A nanosheet of ordered Cd₀.₅Mg₀.₂₅Zn₀.₂₅Cl₂ was studied in GGA-PBE, where its electron affinity equals 3.82 eV. A sheet of PbSnI4 (P2/m) (3 layers) was studied in PBEsol+D3, where its electron affinity equals 3.95 eV. A nanosheet of ordered In₀.₇₅Ga₀.₂₅Se was studied in GGA-PBEsol (remark: doubtful), where its electron affinity equals 4.37 eV. Within LDA, an ordered Sb₂S₁.₅Te₁.₅(010) slab (C2/m) (8.1 Å slab) is found to have an electron affinity of 4.30 eV. A nanosheet of ZrPtSe₂Te₂ was studied in HSE06 (remark: doubtful), where its electron affinity equals 4.39 eV. Within GGA-PBE, a β-Y₂Si₂O₇(110) slab (C2/m) (16.3 Å slab) is found to have an electron affinity of 2.07 eV. The (110) surface of HfSiO4 (I41/amd) (9.4 Å film) was studied in HSE06@PBE, where its electron affinity equals 3.04 eV. Within LDA, the (11-20) surface of Al3P2As (P3m1) (3.9 Å film) is found to have an electron affinity of 4.02 eV. Within HSE06, a Mg₂ZnO₃(010) slab (Immm) (8.6 Å slab) is found to have an electron affinity of 2.01 eV. Within HSE06, an ordered AlAs₀.₅Sb₀.₅(112̄0) slab (R3m) (10.5 Å slab) is found to have an electron affinity of 4.34 eV. a KAlMo₂O₈(101̄0) slab (P3̄m1) (9.7 Å slab) was studied in r²SCAN, where its electron affinity equals 5.84 eV. A nanosheet of WSSe (P3̄m1) (3 monolayers) was studied in HSE06@PBE (remark: doubtful), where its electron affinity equals 3.98 eV. Within GGA-PBE, a monoclinic HfO₂(010) slab (P2₁/c) (10.3 Å slab) is found to have an electron affinity of 1.61 eV. When HfO2 (phase not stated) is measured, the electron affinity is 2.7 eV. Within SCAN, a scheelite ZrGeO₄(001) slab (10.5 Å slab) is found to have an electron affinity of 3.51 eV. an ottemannite Sn₂S₃(010) slab (3.8 Å slab) was studied in GGA-PBEsol, where its electron affinity equals 3.78 eV. In the lab, Sn2S3 (Pnma) shows an electron affinity of 3.56 eV (single crystal, 300 K, XPS and IPES). an ordered Ga₀.₅Al₀.₅N(112̄0) slab (P3m1) (6.3 Å slab) was studied in PBEsol+D3(BJ), where its electron affinity equals 3.72 eV. a theta-Al₂O₃(100) slab (11.6 Å slab) was studied in BLYP, where its electron affinity equals 2.27 eV. Experiment gives Al2O3 (amorphous) an electron affinity of 3 eV. an ordered In₀.₅Ga₀.₅P₀.₅As₀.₅(112̄0) slab (P3m1) (4.1 Å slab) was studied in GGA-PBE, where its electron affinity equals 3.65 eV. Within GGA-PBEsol, a nanosheet of WSeTe (remark: doubtful) is found to have an electron affinity of 3.90 eV. a Cs₂S₃(100) slab (Cmc2₁) (7.6 Å slab) was studied in HSE06@PBE, where its electron affinity equals 2.04 eV. The (100) surface of LiLaTiO4 (P4/nmm) (7.5 Å film) was studied in GGA-PBE, where its electron affinity equals 2.20 eV. Within PBE+D3(BJ), a nanosheet of BiSbSe₂Te (R3m) (2 monolayers) is found to have an electron affinity of 4.74 eV. Within LDA, a Te₅Se(100) slab (C2) (11.7 Å slab) is found to have an electron affinity of 4.74 eV. a monoclinic Li₂CO₃(001) slab (11.5 Å slab) was studied in RPBE, where its electron affinity equals 1.00 eV.